First-principles data

non-crystalline In-Zn oxide of metal composition In:Zn = 1:1, O atom (bonded to 1 In and 3 Zn; 2.86 Å from the defect) at interstitial H (charge +1; as a hydroxyl; nearest metals Zn at 2.5 Å, Zn at 2.5 Å, In at 2.8 Å, In at 2.9 Å and In at 3.1 Å); r2SCAN meta-GGA (remark: such values missed their lab check; a learned potential made the glass); ¹⁷O C_Q: -2.36 MHz; EFG tensor asymmetry: 0.71
anatase titanium(IV) oxide (space group I4$_{1}$/amd), N atom occupying an O lattice site (NO), charge +2, spin 1/2, about Cs symmetry, nucleus: N with 1 O at 1.37 Å and 3 Ti at 1.97 to 2.69 Å, part of the defect and with the most spin; HSE06 hybrid DFT (remark: this charge is never the stable one); isotropic ¹⁴N hfcc: 29.2 MHz; ¹⁴N dipolar HFCC A$_{dip}$ (A∥ = A$_{iso}$ + 2A_dip): 37.7 MHz; atomic spin population (Voronoi partitioning): 0.718 electrons; integrated s spin density inside the atomic PAW sphere: 0.019 electrons; p-orbital spin population in the atom's PAW sphere: 0.486 electrons
Rh(EtCp)(CO) adsorbed on Rh(111); optB88-vdW//rev-vdW-DF2 (remark: the same calculation in rev-vdW-DF2 missed its lab check); formation energy taking Rh(s), CH$_{4}$(g), H$_{2}$O(g) and H$_{2}$(g) as the reference states: 6.51 eV
gas-phase dissociative ionization e⁻ + ZnCl(dmp) → Zn(dmp) + Cl⁺ + 2 e⁻, dmp: 3-dimethylaminopropyl; r2SCAN-D4//ωB97X-D3(BJ) (remark: not checked against measurements); 0 K thermochemical threshold energy: 17.90 eV
Mo-doped m-Hf$_{0.5}$Zr$_{0.5}$O$_{2}$ (space group P21/c), 12.5% Mo and 6.25% charge-compensating vacancies on the cation sites, fully relaxed Zr$_{14}$Hf$_{12}$Mo$_{4}$O$_{64}$ supercell, one special quasi-random structure; HSE06 on r2SCAN+rVV10 geometries (remark: not checked against measurements); energy difference from the polar Pca2_1 phase, E − E(Pca2_1): -78.5 meV per formula unit
the gas-phase reaction CaMe2 → CaMe + Me; a collision-limit estimate on r2SCAN-D4//PBE0-D3(BJ) (remark: not checked against measurements); maximum possible log10 k∞ at 200 °C, k∞ in s⁻¹: -4.8; maximum possible log10 k∞ at 300 °C, k∞ in s⁻¹: -1.1; maximum possible log10 k∞ at 400 °C, k∞ in s⁻¹: 1.5
zinc-blende indium monophosphide (space group F$\bar{4}$3m), Ru atom occupying an In lattice site (RuIn); DD-RSH-CAM; ZPL energy for hole capture by the 0 charge state: 0.84 eV; Franck-Condon shift d$_{FC}$ for capture of a hole by a center of charge 0: 0.23 eV; mean phonon energy ħω for hole capture at q = 0: 29 meV; HR factor S, lower limit (h⁺ capture, charge state 0): 7.7; classical hole capture barrier from the configuration coordinate diagram (initial charge 0): 0.42 eV; PL band maximum ħω_max for radiative capture of a VBM hole in charge state 0: 0.62 eV
isolated neutral Li–Cd atom pair, lowest electronic state found, head-on collision, vs. center-of-mass energy; scalar-relativistic Hartree-Fock (remark: not checked against measurements); distance of closest approach r$_{0}$ at E = 1000 eV: 0.3282 Å; distance of closest approach r$_{0}$ at E = 3000 eV: 0.1953 Å
loss of one Cl atom from adsorbed SiCl$_{2}$I$_{2}$ to the Ni/Si-terminated NiSi(111) surface, leaving SiClI$_{2}$* and Cl*; rev-vdW-DF2 (remark: not checked against measurements); energy of reaction with all species adsorbed separately: -1.72 eV
gas-phase dissociation SiCl2(NHtBu) → SiCl(NHtBu) + Cl; B2GP-PLYP-D3(BJ)//ωB97X-D3(BJ) (remark: not checked against measurements); bond dissociation energy (BDE) at 0 K: 2.69 eV
β-Ga2O3 (space group C2/m), C on O's site next to Ti on Ga's site, in its lowest form at each charge; DD-r2SCAN (remark: the pair may not be bound; not checked against measurements); trace of the relaxation volume tensor for q = +3, E$_{F}$ at the VBM: 8.2 Å^3; charge-state +3 relaxation volume, Fermi level pinned to the conduction band edge: 29.7 Å^3; biaxial strain coefficient of the formation energy ((001) plane, tensile strain positive) in charge state +3, Fermi energy at the valence-band maximum: -33 meV/%; strain derivative of the defect formation energy under uniaxial tension along [100], charge state +3, Fermi level at the VBM: 54 meV/%
InGaZnO$_{4}$ in a low-density amorphous state at 5.53 g/cm³, In atom (bonded to 5 O at 2.05 to 2.30 Å), quenched sample no. 2, free of defects; HSE06 on r2SCAN geometries (remark: such values missed their lab check, which had only other elements; a learned potential made the glass); ¹¹⁵In quadrupolar coupling constant C_Q: -221 MHz
Sc-substituted m-phase ZrO$_{2}$ (P21/c) with a Sc cation fraction of 6.25% and a compensating O-vacancy fraction of 1.56%, +1% biaxial strain relative to the polar phase's (111) plane, lowest-energy orientation for this phase, one Zr$_{30}$Sc$_{2}$O$_{63}$ SQS cell; GGA-PBEsol (remark: not checked against measurements); one third of the trace of the static dielectric tensor at fixed strain: 21.8; static relative permittivity perpendicular to the film plane, strain held fixed, long axis inclined about 55° and twofold axis about 55° to the normal, the normal within the obtuse monoclinic angle: 22.9; orientationally averaged ε$_{∞}$: 5.45; lowest eigenvalue of the clamped static dielectric tensor: 19.3; middle eigenvalue of the static dielectric tensor at fixed strain: 22.5; greatest principal value of the static relative permittivity tensor at zero strain change: 23.5
the gas-phase reaction [Sb(OH)3]2 → 2 Sb(OH)3; a collision-limit estimate on PBE0-D3(BJ) (remark: not checked against measurements; at the collision or kT/h limit); maximum possible log10 k∞ at 200 °C, k∞ in s⁻¹: 13.0
gas-phase dissociative electron attachment e⁻ + Et2O → CH3CH2OCH2 + CH3⁻, parent molecule: diethyl ether; PBE0-D3(BJ)//ωB97X-D3(BJ) (remark: not checked against measurements); 0 K thermochemical threshold energy: 3.64 eV
AlN(10-10), with one NH2 on each top Al and one H on each top N, after replacing 6.5 NH2 per nm² by F, 0.93 nm² surface cell; r2SCAN+rVV10; valence-band maximum (VBM) of the upper half-slab on the absolute vacuum scale: -8.55 eV; E$_{CBM}$ − E$_{vac}$ for the slab's top half: -3.04 eV
O$_{2}$ interstitial in amorphous In$_{2}$O$_{3}$; DD-PBE0 (remark: a learned potential made the glass; not checked against measurements, and a related check on crystals missed); standard deviation of the transition level ε(0/-2) over void-adjacent sites: 0.28 eV; standard deviation of the transition level ε(0/-1) over void-adjacent sites: 0.48 eV; standard deviation of the transition level ε(-1/-2) over void-adjacent sites: 0.23 eV
wz-Al$_{0.83}$Sc$_{0.17}$N with a cation-site La concentration of 16.7%, cell and ions relaxed to zero stress, one Al$_{32}$Sc$_{8}$La$_{8}$N$_{48}$ SQS cell, single ferroelectric domain; r2SCAN meta-GGA (remark: not checked against measurements); 33 component of the piezoelectric stress tensor e: 1.82 C m⁻²; 31 component of the piezoelectric stress tensor e: -0.56 C m⁻²; 15 component of the piezoelectric stress tensor e: -0.53 C m⁻²; effective thin-film piezoelectric coefficient e$_{31}$,f: -1.41 C m⁻²
dissociation of adsorbed CO$_{2}$ into CO* and O* on Al-terminated RuAl(100); rev-vdW-DF2; d(O–C) at the transition state for the bond being cleaved: 1.54 Å; absolute value of the transition-state imaginary frequency, frozen slab: 49 1/cm; net atomic Bader charges summed over the adsorbate in the transition state: -1.76 e; ZPVE correction to the forward barrier height: -0.06 eV
thermal ALD of Ir on Ir(111) from Ir(EtCp)(cod), then CH3CH2I, then H2, doses: 10 Pa for 2 s then 100 Pa for 10 s then 100 Pa for 10 s, with 5 s purges, cod: 1,5-cyclooctadiene; a mean-field microkinetic model on r2SCAN+rVV10//rev-vdW-DF2 (worse than guessing on published processes) (remark: this model missed its lab check; the model has no sink for the precursor's carbon, so any that stays limits growth; no growth of Ir; that may be false, as this functional puts deposition too far uphill); net Ir GPC at 100 °C: 0.00 atoms/nm²; net Ir GPC at 300 °C: 0.035 atoms/nm²
Se-substituted InAs (F-43m, 3.12% Se occupancy on the As site, 5.6×10²⁰ cm⁻³), periodic dopant array, charge state q = 0, cell fixed to the undoped r2SCAN+rVV10 lattice, no SOC; HSE06 on r2SCAN geometries (remark: not checked against measurements); host-core-aligned shift of the valence band maximum (VBM) with doping: -0.071 eV; unfolded weight at the valence band edge E$_{v}$: 98 %; proportion of the VBM wavefunction residing on Se: 1.5 %; host-core-aligned shift of the conduction band minimum (CBM) with doping: -0.107 eV; unfolded spectral weight of the conduction band minimum: 99 %; projection of the CBM state onto Se: 1.3 %
Si(110), with one H on each top Si atom, after adsorbing 2.4 HCl per nm², removal of one surface atom as SiCl2(g), 1.25 nm² cell; HSE06//r2SCAN+rVV10 (remark: not checked against measurements; a rebuilt layer, which a real surface needn't reach; an upper bound); ΔE$_{removal}$ at the most favorable site found, with any ligands drawn from the surface: 1.55 eV
S impurity in a Σ7 [$\bar{1}$11](321) symmetric tilt boundary of BCC Mo, interstitial segregant, 5.38 atoms/nm² of boundary; r2SCAN + Landauer transport (remark: this method missed its lab check on pure metals' clean boundaries; may not be converged); solute contribution to the specific grain boundary resistance: 0.314 fΩ m²; RA product: 1.08 fΩ m²; mean electron reflection probability: 56.3 %; ballistic Landauer conductance per unit area: 0.5206 ×10¹⁵ S/m²
isolated slab of 8 cation layers cleaved from bulk Fm-3m fluorite CeO$_{2}$ parallel to (110), 4 HF adsorbed on each surface per 42 Å² cell; r2SCAN+rVV10 (remark: not checked against measurements); cation layer 1 effective coordination number (layers numbered from the surface, mean of top and bottom): 7.0; cation layer 2 effective coordination number (layers numbered from the surface, mean of top and bottom): 7.9; cation layer 3 effective coordination number (layers numbered from the surface, mean of top and bottom): 8.0; cation layer 4 effective coordination number (layers numbered from the surface, mean of top and bottom): 8.0